| crystal | case | theory | remark | result |
|---|---|---|---|---|
| La2O3 glass | reaction La-O + NH3 → La-NH2 + H-O of one molecule with one La-O bond, at one 2.36 Å bond picked as typical, with the attacked La bonded to 6 O, and the leaving O to 4 La at angles of 100°, 120° and 133° to the bond | r²SCAN+rVV10 | barely checked against measurements; a learned potential made the glass; other bonds change too; probably about 0.2 eV too low, to judge by coupled cluster on molecules; the search is unsure in glasses with a metal; includes the molecule's move from another atom, where it may react more easily; the attacked bond doesn't fully break; a higher saddle may lie on the way | activation barrier (from the molecule's lowest state beside the bond) 0.76 eV |
| clean Cu(110) | etch step CH3F(g) → CH3 (on 2 Cu) + F (on 2 Cu) (CH3F breaking its C-F bond), 1.08 nm² cell | RPBE//r²SCAN+rVV10 | not checked against measurements; its electronic state is in doubt | activation barrier (from the adsorbed state) 1.33 eV; transition-state energy (relative to the separated reactants) 1.50 eV; reverse barrier 1.80 eV; overall barrier (largest rise from any state to a later one) 1.50 eV |
| amorphous SiO2 with a surface OH density of 4.1 nm⁻² | reaction O-H* + O-GeBr3* → (O)2GeBr2* + HBr (later ligand exchange; following O-H* + GeBr4 → O-GeBr3* + HBr; the grafted Ge is bonded to one O of the surface), 1.45 nm² cell | rev-vdW-DF2//r²SCAN+rVV10 | r2SCAN+rVV10 missed its lab check on barriers; one patch of a glass that a learned potential made | activation barrier 1.16 eV; reverse barrier (from the adsorbed products) 0.43 eV |
| Si0.5Ge0.5(100)-(2×1), with one F on each dimer atom | etch step (*Si)SiF3 + *Ge-F → *Si-*Ge + SiF4(g), where the two that stay were already bonded before the step (SiF4 leaving, with a neighbour's F; once the site has reacted with 2 F2), at the Si that starts bonded to F at 1.56, F at 1.58, F at 1.60 and Si at 2.33 Å, whose 2.33 Å bond breaks, 1.22 nm² cell | RPBE//r²SCAN+rVV10 | r2SCAN+rVV10 missed its lab check on barriers; one random arrangement of the alloy | activation barrier 0.79 eV |
| Si(111) surface covered with adsorbed hydrogen | reaction GaCH3(g) + H* → GaH(CH3)* (insertion in a surface bond) at a surface Si atom, 1.15 nm² cell | HSE06-D3(BJ)//r²SCAN+rVV10 | not checked against measurements | activation barrier (from the adsorbed state) 0.61 eV; transition-state energy (relative to the separated reactants) 0.15 eV; reverse barrier 1.51 eV; overall barrier (largest rise from any state to a later one) 0.61 eV |
| fluorinated α-Al2O3(0001) with 10.2×10¹⁴ F/cm² | ligand transfer F* + Zn(CH3)2 → CH3* + ZnF(CH3), which hands CH3 to a top Al atom (originally bonded to 2 O and 2 F), 1.37 nm² cell | r²SCAN+rVV10 | this method missed its lab check on barriers; the starting site has a lower form | activation barrier (from the adsorbed state) 0.10 eV; transition-state energy (relative to the separated reactants) -0.59 eV; reverse barrier (from the adsorbed products) 0.05 eV |
| HfAl2O5 glass | reaction Hf-O + H2 → Hf-H + H-O of one molecule with one Hf-O bond, at one 2 Å bond picked as typical, with the attacked Hf bonded to 7 O, and the leaving O to 1 Al and 2 Hf at angles of 103° and 121° to the bond | r²SCAN+rVV10 | barely checked against measurements; a learned potential made the glass; probably about 0.2 eV too low, to judge by coupled cluster on molecules; the search is unsure in glasses with a metal; includes the molecule's move from another atom, where it may react more easily; the attacked bond doesn't fully break | activation barrier (from the molecule's lowest state beside the bond) 1.45 eV |
| TeO2 glass | reaction Te-O + H2O → Te-OH + H-O of one molecule with one Te-O bond, at one 2.13 Å bond picked for a low transition state, with the attacked Te bonded to 4 O, and the leaving O to 2 Te at an angle of 112° to the bond | PBE0-D3(BJ) on r²SCAN+rVV10 geometries | barely checked against measurements; a learned potential made the glass; other bonds change too; probably about 0.2 eV too low, to judge by coupled cluster on molecules; includes the molecule's move from another atom, where it may react more easily; a higher saddle may lie on the way | activation barrier (from the molecule's lowest state beside the bond) 0.67 eV |